Calculated properties

- AlH₂(CH₃) adsorbed on Al/Cu-terminated η2-CuAl (001) (b < c < a axis convention): rev-vdW-DF2 (remark: this method missed its lab check on binding energies) harmonic-oscillator adsorption free energy at 10 Pa, 200 °C -0.88 eV, harmonic-oscillator adsorption free energy at 10 Pa, 300 °C -0.62 eV, harmonic-oscillator adsorption free energy at 10 Pa, 400 °C -0.36 eV
- Si-terminated Mo₅Si₃(110) slab with adsorbed cyclo[CH(SiCl₃)CHCHCHCH]: rev-vdW-DF2 (remark: this method missed its lab check on binding energies) harmonic-oscillator adsorption free energy at 10 Pa, 200 °C -0.17 eV, harmonic-oscillator adsorption free energy at 10 Pa, 300 °C 0.14 eV, harmonic-oscillator adsorption free energy at 10 Pa, 400 °C 0.45 eV
- Al(CH3)2Cp adsorbed on Al-terminated Ni2Al3(10-11): rev-vdW-DF2 (remark: this method missed its lab check on binding energies; an adsorbate's ring lies on the surface, and has nearly left its metal) harmonic-oscillator adsorption free energy at 10 Pa, 200 °C -0.36 eV, harmonic-oscillator adsorption free energy at 10 Pa, 300 °C -0.03 eV, harmonic-oscillator adsorption free energy at 10 Pa, 400 °C 0.30 eV
- CHCNH2 adsorbed on Co/Si-terminated CoSi2(110): optB88-vdW//rev-vdW-DF2 (remark: the same calculation in rev-vdW-DF2 missed its lab check on binding energies) harmonic-oscillator adsorption free energy at 10 Pa, 200 °C -1.41 eV, harmonic-oscillator adsorption free energy at 10 Pa, 300 °C -1.13 eV, harmonic-oscillator adsorption free energy at 10 Pa, 400 °C -0.84 eV
- Mo(C₆H₆)₂_ads on molybdenum (321): rev-vdW-DF2 (remark: this method missed its lab check on binding energies; an adsorbate's ring lies on the surface, and has nearly left its metal) harmonic-oscillator adsorption free energy at 10 Pa, 200 °C -4.16 eV, harmonic-oscillator adsorption free energy at 10 Pa, 300 °C -3.89 eV, harmonic-oscillator adsorption free energy at 10 Pa, 400 °C -3.63 eV
- O₂ on a C54 TiSi₂(131) surface terminated by both Si and Ti atoms (indexed with a < b < c): rev-vdW-DF2 (remark: this method missed its lab check on binding energies; some starts fell apart, so it may be short-lived) harmonic-oscillator adsorption free energy at 10 Pa, 200 °C -1.97 eV, harmonic-oscillator adsorption free energy at 10 Pa, 300 °C -1.72 eV, harmonic-oscillator adsorption free energy at 10 Pa, 400 °C -1.48 eV
- AlH2(Me-amd) adsorbed on Al-terminated NiAl(100), Me-amd: N,N'-dimethylacetamidinate: optB88-vdW//rev-vdW-DF2 (remark: the same calculation in rev-vdW-DF2 missed its lab check on binding energies) harmonic-oscillator adsorption free energy at 10 Pa, 200 °C -2.09 eV, harmonic-oscillator adsorption free energy at 10 Pa, 300 °C -1.74 eV, harmonic-oscillator adsorption free energy at 10 Pa, 400 °C -1.40 eV
- CH3CCH adsorbed on Rh(100): rev-vdW-DF2 (remark: this method missed its lab check on binding energies) harmonic-oscillator adsorption free energy at 10 Pa, 200 °C -2.01 eV, harmonic-oscillator adsorption free energy at 10 Pa, 300 °C -1.75 eV, harmonic-oscillator adsorption free energy at 10 Pa, 400 °C -1.48 eV
- CO adsorbed on Al-terminated D023-ZrAl3(110): RPBE//rev-vdW-DF2 (remark: the same calculation in rev-vdW-DF2 missed its lab check on binding energies) harmonic-oscillator adsorption free energy at 10 Pa, 200 °C 0.48 eV, harmonic-oscillator adsorption free energy at 10 Pa, 300 °C 0.71 eV, harmonic-oscillator adsorption free energy at 10 Pa, 400 °C 0.93 eV
- atomic F adsorbed on Pt(111): rev-vdW-DF2 (remark: this method missed its lab check on binding energies) harmonic-oscillator adsorption free energy at 10 Pa, 200 °C -2.14 eV, harmonic-oscillator adsorption free energy at 10 Pa, 300 °C -1.94 eV, harmonic-oscillator adsorption free energy at 10 Pa, 400 °C -1.75 eV
- HCOOH_ads on iridium (100): rev-vdW-DF2 (remark: this method missed its lab check on binding energies) harmonic-oscillator adsorption free energy at 10 Pa, 200 °C 0.35 eV, harmonic-oscillator adsorption free energy at 10 Pa, 300 °C 0.60 eV, harmonic-oscillator adsorption free energy at 10 Pa, 400 °C 0.84 eV
- AlCl on the mixed aluminum/ruthenium-terminated RuAl (110) surface: r²SCAN+rVV10//rev-vdW-DF2 (remark: the same calculation in rev-vdW-DF2 missed its lab check on binding energies; the slab's lower magnetic state isn't used) harmonic-oscillator adsorption free energy at 10 Pa, 200 °C -2.36 eV, harmonic-oscillator adsorption free energy at 10 Pa, 300 °C -2.12 eV, harmonic-oscillator adsorption free energy at 10 Pa, 400 °C -1.89 eV
- CH3F adsorbed on Hf/N-terminated HfN(100): rev-vdW-DF2 (remark: this method missed its lab check on binding energies) harmonic-oscillator adsorption free energy at 10 Pa, 200 °C 0.60 eV, harmonic-oscillator adsorption free energy at 10 Pa, 300 °C 0.81 eV, harmonic-oscillator adsorption free energy at 10 Pa, 400 °C 1.02 eV
- SiF₂ on the Si-terminated ZrSi₂(021) surface (axes c < a < b): r²SCAN+rVV10//rev-vdW-DF2 (remark: the same calculation in rev-vdW-DF2 missed its lab check on binding energies) harmonic-oscillator adsorption free energy at 10 Pa, 200 °C -1.27 eV, harmonic-oscillator adsorption free energy at 10 Pa, 300 °C -1.02 eV, harmonic-oscillator adsorption free energy at 10 Pa, 400 °C -0.77 eV
- SiCl₂ adsorbed on the Si-terminated HfSi(210) surface (b < c < a): RPBE//rev-vdW-DF2 (remark: the same calculation in rev-vdW-DF2 missed its lab check on binding energies) harmonic-oscillator adsorption free energy at 10 Pa, 200 °C -0.38 eV, harmonic-oscillator adsorption free energy at 10 Pa, 300 °C -0.12 eV, harmonic-oscillator adsorption free energy at 10 Pa, 400 °C 0.13 eV
- NO on Al/Cu-terminated θ-CuAl₂(101): rev-vdW-DF2 (remark: this method missed its lab check on binding energies) harmonic-oscillator adsorption free energy at 10 Pa, 200 °C -1.85 eV, harmonic-oscillator adsorption free energy at 10 Pa, 300 °C -1.59 eV, harmonic-oscillator adsorption free energy at 10 Pa, 400 °C -1.34 eV
- SiF2I2 adsorbed on Mo/Si-terminated tetragonal MoSi2(110): rev-vdW-DF2 (remark: this method missed its lab check on binding energies) harmonic-oscillator adsorption free energy at 10 Pa, 200 °C -0.85 eV, harmonic-oscillator adsorption free energy at 10 Pa, 300 °C -0.59 eV, harmonic-oscillator adsorption free energy at 10 Pa, 400 °C -0.33 eV
- Ru(acac)2(CO)2 adsorbed on Ru(10-11), acac: acetylacetonate: optB88-vdW//rev-vdW-DF2 (remark: the same calculation in rev-vdW-DF2 missed its lab check on binding energies) harmonic-oscillator adsorption free energy at 10 Pa, 200 °C -2.69 eV, harmonic-oscillator adsorption free energy at 10 Pa, 300 °C -2.31 eV, harmonic-oscillator adsorption free energy at 10 Pa, 400 °C -1.94 eV
- CH₃C(CH₂)OH_ads on tungsten (110): r²SCAN+rVV10//rev-vdW-DF2 (remark: the same calculation in rev-vdW-DF2 missed its lab check on binding energies) harmonic-oscillator adsorption free energy at 10 Pa, 200 °C -1.05 eV, harmonic-oscillator adsorption free energy at 10 Pa, 300 °C -0.76 eV, harmonic-oscillator adsorption free energy at 10 Pa, 400 °C -0.48 eV
- CH₃NC(CH₃)NCH₂* on NiSi(010) (Ni/Si termination, cell with b < a < c): optB88-vdW//rev-vdW-DF2 (remark: the same calculation in rev-vdW-DF2 missed its lab check on binding energies) harmonic-oscillator adsorption free energy at 10 Pa, 200 °C -2.24 eV, harmonic-oscillator adsorption free energy at 10 Pa, 300 °C -1.92 eV, harmonic-oscillator adsorption free energy at 10 Pa, 400 °C -1.60 eV
- Al(CH3CH(CH2)CH3)2(Me-amd) adsorbed on Al/Rh-terminated RhAl(110), Me-amd: N,N'-dimethylacetamidinate: optB88-vdW//rev-vdW-DF2 (remark: the same calculation in rev-vdW-DF2 missed its lab check on binding energies) harmonic-oscillator adsorption free energy at 10 Pa, 300 °C -0.04 eV, harmonic-oscillator adsorption free energy at 10 Pa, 400 °C 0.31 eV
- CH₃CHCH₂(ads) on the mixed Sc–Si termination of ScSi(010) (unit cell edges c < a < b): optB88-vdW//rev-vdW-DF2 (remark: the same calculation in rev-vdW-DF2 missed its lab check on binding energies) harmonic-oscillator adsorption free energy at 10 Pa, 200 °C 0.36 eV, harmonic-oscillator adsorption free energy at 10 Pa, 300 °C 0.62 eV, harmonic-oscillator adsorption free energy at 10 Pa, 400 °C 0.88 eV